Computed values

formula  space group  case  theory  remark  result
A-lanthana  -  interstitial hydrogen atom neighboring a hafnium substitutional on lanthanum, charge -1, spin 1/2, about Cs symmetry, nucleus: La with 7 O at 2.36 to 2.84 Å, 3.86 Å from the atom with the most spin  r²SCAN on HSE06 geometries  a lower, rearranged state exists; the cell is far too small for this state  local spin population from Voronoi analysis 0.063 electrons
bare Ag(111) surface  -  ordered monolayer of the phosphonic acid C6H2F5O3P (R-PO(OH)2 → RPO3H* + ½ H2, R = pentafluorophenyl), surface density 2.78 molecules per nm², 1 in each cell  rev-vdW-DF2  not checked against measurements  monolayer formation energy per molecule from the uncoated substrate and the vapor (negative values favorable) -1.35 eV; grafting energy per unit area from the vapour onto the ungrafted surface (negative = favourable) -3.8 eV/nm²; work function of the unfunctionalized surface 4.77 eV
wurtzite-structure ZnO(10-10) fluorinated with 11.9 F/nm²  -  etch step HF(g) → F (on 3 Zn) + H (on 1 O), with the surface's O-Zn parted (HF splitting its H-F bond, starting over Zn and O), in-plane cell area of 1.34 nm²  r²SCAN+rVV10  the surface is metastable, as it has a lower form; charges from the smooth valence density  total Bader charge of the gas-derived atoms in the adsorbed product state -0.14 e
Si-Si bond oxidation in an aqueous medium with HO2⁻ as the oxidant (silicon represented by a SiH2(OH)-SiF3 cluster)  -  extra explicit H2O: 3, etchant: 1 mol/L, reaction type: multistep oxidation  ωB97M-V/SMD//B3LYP-D4  this method missed its lab check; the change with temperature is unreliable; counts from a minimum that may not be reached  Gibbs free energy of activation ΔG‡ at 80 °C for the greatest climb from the reactants or any previously reached minimum (whether or not on the path) 66.3 kJ/mol; log10 k (Eyring, per bond, k in s⁻¹, 80 °C, 1 M etchant) 3.1
aminated monoclinic HfO2(001), with 3.8 bridging NH2 and 3.8 bridging OH per nm²  -  recoil ejection of O from the surface, kick along the outward normal to the O atom, which has 3 O-Hf bonds to the surface and lies 2.63 Å below the highest atom, 1.06 nm² cell at 0 K  RPBE on r²SCAN geometries  not checked against measurements  rigid dissociation energy for loss of neutral O (no atoms relaxed) 9.06 eV
free-standing HfO2 slab (parent phase: tetragonal P42/nmc, orientation: (101), cation layers: 6)  -  indexed on a 3.6 × 3.6 × 5.2 Å cell, with 2 H2O taken up on each face, doped with 2 La for Hf and 1 O vacancy per 45 Å² cell, dopants in the outermost cation layer at the face with the lower vacuum level before doping  r²SCAN+rVV10  not checked against measurements; includes the doped film's leaving its phase; includes a lasting rearrangement of the host; sensitive to the arrangement of H; the k-mesh can miss a band edge  ionization energy of the face with the higher pre-doping vacuum level 6.92 eV; surface ionization energy, face with the lower undoped-film vacuum level 4.45 eV; electron affinity at the face with the higher pre-doping vacuum level 3.50 eV; EA of the face with the lower vacuum level before doping 1.03 eV; computed band-gap energy (counting any surface states) 3.42 eV
substitutional N on the O site in amorphous Ga-Zn-O (Ga:Zn = 2:1)  -  -  HISS  a learned potential made the glass; not checked against measurements, and a related check on crystals missed  standard deviation of the (+1/-1) charge transition level over sites 0.22 eV; intersite standard deviation of the height of the (+1/-1) level above the top of the valence band 0.29 eV
wurtzite aluminum nitride  -  aluminum vacancy neighboring a sulfur substitutional on nitrogen, charge -1, spin 1/2, about C1 symmetry, nucleus: Al with 4 N at 1.87 to 1.89 Å, 1.87 Å from the atom with the most spin  PBEsol on HSE06 geometries  -  aluminum-27 nuclear quadrupole coupling eQV_zz/h 2.92 MHz; local spin population from Voronoi analysis 0.001 electrons
sapphire (aluminum oxide)  -  interstitial oxygen neighboring a lanthanum substitutional on aluminum, charge -1, spin 1/2, about C1 symmetry, nucleus: O with 2 Al at 1.85 Å, 1 O at 1.87 Å and 1 La at 2.44 Å, part of the defect and with the most spin  HSE06  this charge is never the stable one  p-orbital spin population in the atom's PAW sphere 0.445 electrons
isolated Sr atom on defective free-standing ML 1H-MoTe2 (one V_Te, upper Te sublayer)  -  -  RPBE on r²SCAN+rVV10 geometries  not checked against measurements; from below, a trap on the path costs more to leave; assumes that the spin changes freely  energy barrier for penetration through the sheet from above, measured from the landing site 4.52 eV; permeation barrier through the sheet from the lower side, relative to the adsorption site where the atom lands 2.67 eV
beta-Si3N4  P63/m  C on Si's site next to Ge on Si's site, in its lowest form at each charge  HSE06  the supercell may bias an open shell's anisotropy; not checked against measurements  lowest principal value of the force dipole tensor at defect charge q = -1, Fermi level at the top of the valence band (positive when it dilates the crystal) -7.7 eV; second-largest principal value of the elastic dipole tensor Pij at q = -1 with the Fermi level at the valence band edge (positive sign for expansion) -3.8 eV; maximum eigenvalue of the elastic dipole tensor Pij for q = -1 and EF = E_VBM (positive = expansive) 12.8 eV
transition state of the gas-phase reaction Al(CH3CH(CH3)O)(CH3)2 + Si(OH)3(Si(OH)3) → Al(CH3CH(CH3)O)(Si(OH)3)(CH3) + Si(OH)3(CH3)  -  singlet path, step 1 of 2; second reactant: a molecular model of an oxygen vacancy, which is an Si-Si bond; surface modeled: silica  ωB97X-D3(BJ)  another of the model's groups binds in the highest saddle, which may lie too low  Si–C separation for the bond created by the reaction 2.38 Å; Mayer bond order for the silicon–carbon bond established in the course of the reaction 0.43
a-InGaZnO4 terminated by OH at an areal density of 6.9 nm⁻²  -  band of the rock of CH2 bonded to C and Zn (mixed with the rock of CH3 bonded to C; one mode per cell) at the reacting site before the step O-H* + O-ZnEt* → (O)2Zn* + C2H6 (earlier: ZnEt2 binds at O-H and loses Et as C2H6), simulation cell of 1.2 nm²  rev-vdW-DF2  not checked against measurements; one small patch, and a learned potential made the glass  per-cell infrared absorption intensity for light polarized normal to the surface 0.1 km/mol
ZnS  P63mc  (0001) surface, wurtzite structure, 18.8 Å slab, with a stepped cut in a cell of 7.62 × 7.62 Å at 60°, on one of the slab's two faces, for the S atom 0.73 Å below the outermost atom  r2SCAN  may depend on the slab's thickness  Bader charge -0.89 e; minimum S-Zn distance 2.265 Å
the aqueous cleavage of the Hf-O bond of Hf(OH)3-OY(OH)2(H2O) (a cluster model of doped or mixed HfO2) by H3PO4  -  3 further explicit waters, etchant at 1 mol/L, a path on which the metal first binds the new group  ωB97M-V/SMD//B3LYP-D4  this method missed its lab check; the change with temperature is unreliable; the metal has fewer neighbors than in many solids, so may react far more easily than its film; the metal may hold too few waters; ωB97M-V's barriers on metals are below measured ones; forms with a further bridge, which can be much lower, were left out  Gibbs free energy of activation ΔG‡ at 80 °C for the greatest climb from the reactants or any previously reached minimum (whether or not on the path) 49.4 kJ/mol; log10 k (Eyring, per bond, k in s⁻¹, 80 °C, 1 M etchant) 5.6; Gibbs free energy of activation ΔG‡ at 160 °C for the greatest climb from the reactants or any previously reached minimum (whether or not on the path) 50.5 kJ/mol; log10 k (Eyring, per bond, k in s⁻¹, 160 °C, 1 M etchant) 6.9
TaSi2 (tantalum disilicide)  P6222  interstitial sulfur atom, S_Si plus the kicked-out Si atom, p_S2 = 1 bar, competing compounds not considered  RPBE on rescaled r²SCAN geometries  not checked against measurements  log10 of the equilibrium concentration of dissolved S in atoms per host atom at 100 °C -68.4; log10 of the equilibrium concentration of dissolved S in atoms per host atom at 400 °C -40.0; log10 of the equilibrium concentration of dissolved S in atoms per host atom at 800 °C -26.8
Si(110):H (1 H per top Si)  -  etch step (*Si)(*SiH)2Si• + CF4(g) → (*Si)(*SiH)2SiF + CF3(g) (the dangling bond taking F from CF4), in-plane cell area of 1.25 nm²  HSE06-D3(BJ)//r²SCAN+rVV10  this method missed its lab check on barriers; semilocal DFT tends to lower or remove radicals' barriers  barrier height ΔE‡ above the adsorbed pre-reaction complex 1.57 eV; saddle-point energy relative to the separated-reactant asymptote 1.45 eV; reverse activation energy relative to the adsorbed products 1.72 eV; effective activation energy Ea,eff (largest rise from any state to any subsequent state, desorption included) 1.57 eV
BN (boron nitride)  F-43m  knocked-on nitrogen atom, 4-fold coordinated by B, 184 atoms in the cell, 0 K, knock-on direction ≈3° from [111] and 68° from an outward bond vector, B atom 4.7 Å ahead and 0.2 Å off that line  r²SCAN molecular dynamics  not checked against measurements  stored energy E_stored of the relaxed displacement damage from a primary knock-on atom of 32.6 eV 14.58 eV; stored energy E_stored of the relaxed displacement damage from a primary knock-on atom of 35.7 eV 14.58 eV
adsorbed cyclo[CH(SiH3)CHCHCHCH] on the Si-terminated Mo5Si3(110) surface  -  -  optB88-vdW//rev-vdW-DF2  the same calculation in rev-vdW-DF2 missed its lab check; some starts fell apart, so it may be short-lived  energy of adsorption (negative = exothermic) -1.64 eV; energy of formation from SiH4(g), CH4(g) and H2(g) 4.33 eV
one In atom on free-standing monolayer 1H-MoS2 with one S vacancy in the upper face, at 6% biaxial tension  -  where it lands from below  r²SCAN+rVV10  this method missed its lab check  out-of-plane position relative to the sheet center plane -3.54 Å
H-covered Si(001)-2×1, strained by +3.0% in its plane  -  neutral Pb atom on Si's site, 2.51 nm² cell  HSE06-D3(BJ)//r²SCAN+rVV10  r2SCAN+rVV10 missed its lab check  segregation energy from the ninth to the sixth atomic layer, negative if favourable -0.02 eV
α-quartz SiO2(0001) with 9.7 geminal silanol groups/nm², dosed with 2.8 HCl/nm²  -  one impact of a neutral 50 eV Ar atom, incident along the normal, on a line that passes 1.88 Å from Cl 2.1 Å above the top and 0.48 Å from H 0.6 Å above the top, slab at 0 K, depths below the host's highest atom, negative above it  r²SCAN molecular dynamics  the total energy wasn't well conserved; one trajectory, not a mean  slab kinetic energy at 26.5 fs 4.43 eV; slab kinetic energy at 29.8 fs 9.48 eV; slab kinetic energy at 52.6 fs 26.19 eV; slab kinetic energy at 130.4 fs 17.12 eV; slab kinetic energy at 243.5 fs 16.03 eV; slab kinetic energy at 314.6 fs 12.59 eV
gaseous Cr(tmeda)(BH4)2  -  from the crystal with space group C2/c, 2 formula units per primitive cell  r²SCAN on an unrelaxed geometry taken from a crystal  -  S = 1 state energy relative to S = 2 100 kJ/mol; S = 0 state energy relative to S = 2 272 kJ/mol
Al(Me-amd)(CH3)2 adsorbed on Al-terminated θ-CuAl2(001)  -  Me-amd: N,N'-dimethylacetamidinate  r²SCAN+rVV10//rev-vdW-DF2  the same calculation in rev-vdW-DF2 missed its lab check on binding energies; some starts fell apart, so it may be short-lived  ΔG of adsorption at 300 °C and a pressure of 10 Pa, harmonic adsorbate model 0.05 eV
the gas-phase protolysis Rh(hfac)(CO)2 + CH3CH(CH3)OH → Rh(CH3CH(CH3)O)(CO)2 + Hhfac  -  Hhfac: hexafluoroacetylacetone (enol), hfac: hexafluoroacetylacetonate  ωB97M-V//ωB97X-D3(BJ)  this method missed its lab check on transition metals' reaction enthalpies  enthalpy change of the reaction at 298 K 134.4 kJ/mol; Gibbs free energy of reaction at 100 °C and 1 bar 130.2 kJ/mol; Gibbs free energy of reaction at 200 °C and 1 bar 129.1 kJ/mol; Gibbs free energy of reaction at 300 °C and 1 bar 127.9 kJ/mol; Gibbs free energy of reaction at 400 °C and 1 bar 126.8 kJ/mol
ZnSnO3 with an amorphous structure  -  reaction Zn-O + H2 → Zn-H + H-O of one molecule with one Zn-O bond, one reaction site chosen for a low transition state: 2.07 Å bond, attacked Zn 4-fold coordinated by O, leaving O linked to 3 Zn and 1 Sn, making angles of 97°, 111° and 125° with the bond  r²SCAN+rVV10  a learned potential made the glass; reducing the cations instead may be far more favourable; includes a lasting rearrangement of the glass  ZPE correction to the TS energy (relative to the gas-phase molecule and the empty glass) 0.11 eV; change in zero-point energy on reaction (from the free molecule and the empty glass) 0.22 eV
the reaction Ir(Me-amd)(CO)2* → Ir(CH3NC(CH3)NCH2)(CO)2* + H* on Ir(111) precovered with 15.5 Zn per nm²  -  1.61 nm² cell, Me-amd: N,N'-dimethylacetamidinate  rev-vdW-DF2  -  C–H distance in the transition state, breaking bond 2.57 Å; absolute value of the transition-state imaginary frequency, frozen slab 360 1/cm; net Bader charge of the adsorbate at the transition state -0.93 e; ΔE_ZPE‡ for the forward reaction -0.19 eV
thermal ALD cycle PtF6/purge/1,3-cyclohexadiene/purge for Pt growth on Pt(111)  -  doses: 10 Pa for 2 s then 100 Pa for 10 s, with 5 s purges, chd: 1,3-cyclohexadiene  a mean-field microkinetic model on rev-vdW-DF2 (worse than guessing on published processes)  this model missed its lab check; by-products leave only because the model's crowding weakens their binding; self-limited growth  net per-cycle Pt growth at 100 °C 3.2 atoms/nm²
cubic cadmium telluride  -  tellurium vacancy neighboring a phosphorus substitutional on tellurium, charge +1, Cs symmetry, local vibrational mode: the 2nd highest of 4 found about its light atoms  PBEsol at r²SCAN's lattice  -  harmonic frequency calculated in the 64-atom host supercell with one k-point 300 1/cm
F/Mo(100) at a coverage of 5.1 atoms/nm²  -  recoil ejection of MoF from the surface, MoF incl. shared ligands, outward surface-normal recoil of 7.331 eV (one trajectory), 9 Mo-Mo and 1 F-Mo surface bonds, Mo 1.48 Å below the top atom, 0.79 nm² cell, 0 K  r²SCAN molecular dynamics  -  kinetic energy of MoF along the surface normal at t = 186.34 fs 0.59 eV; kinetic energy of MoF along the surface normal at t = 238.65 fs 0.40 eV
otherwise H-terminated Ge(001)-(2×1)  -  reaction SiHCl3(g) → SiHCl2* + Cl* (dissociative adsorption; SiHCl2 goes to the Ge atom and Cl to the Sn atom) at the two atoms of one dimer (bare Ge and bare Sn), surface supercell of 2.56 nm²  rev-vdW-DF2//r²SCAN+rVV10  r2SCAN+rVV10 missed its lab check on barriers  ΔE‡ (from the adsorbed state) 0.68 eV; ΔETS with reactants at infinite separation as reference 0.28 eV; reverse activation energy 1.41 eV; max(Ej − Ei) over all states i and later states j of the reaction path 0.68 eV
bixbyite In2O3  Ia-3  interstitial F, net spin 1 μB at charge 0 and 0 μB at charge -1  HISS + one-dimensional multiphonon theory with HSE06 coupling  one vibration describes it poorly; the host also self-traps holes; from an extrapolated curve; near or past the s-wave limit, so it only shows fast capture; such values missed their lab check badly, and real capture can be far faster  direct nonradiative multiphonon hole capture cross section at T = 300 K, initial charge state -1 3.6e-13 cm²